{"compound": "Zr2TiN3", "space_group": "C2/m", "method": "DFT (PBEsol)", "remark": "doubtful: it includes the strain energy of another functional's geometry", "energy per atom referenced to the C2/m-ordered phase with 44% unlike pairs [meV atom⁻¹]": -5.730}
{"compound": "monoclinic TaNbW2", "space_group": "C2/c", "method": "revTPSS", "remark": "doubtful: it includes the strain energy of another functional's geometry", "energy per atom referenced to the C2/m-ordered phase with 44% unlike pairs [meV atom⁻¹]": -0.770}